When K2AgAs (Cmcm) is calculated with r2SCAN+rVV10, the ΔE<sub>f</sub> is -0.49 eV per atom. We ran r2SCAN+rVV10 on NaAg2ICl6 (P1) and found that its ΔE<sub>f</sub> is -0.78 eV per atom. When K2NaIrF6 (Fm-3m) is calculated with r2SCAN, the ΔE<sub>f</sub> is -2.54 eV per atom. We ran r2SCAN+U on AgNpO<sub>2</sub>(SeO<sub>3</sub>) (P-1, triclinic) and found that its ΔE<sub>f</sub> is -1.84 eV per atom.